alpha-quartz silicon(IV) oxide (P3₂21), C_O-Ga_Si pair, charge 0, spin 1/2, about C1 symmetry, nucleus: O with 1 C at 1.38 Å and 1 Si at 1.64 Å, 1.38 Å from the atom with the most spin by PBEsol on HSE06 geometries -> ¹⁷O hyperfine coupling (A_xx + A_yy + A_zz)/3 -8.58 MHz, A_dip(¹⁷O) (A∥ = A_iso + 2A_dip) -23.3 MHz, ¹⁷O quadrupole coupling constant -9.33 MHz, spin density integrated over the atom's Voronoi cell 0.137 electrons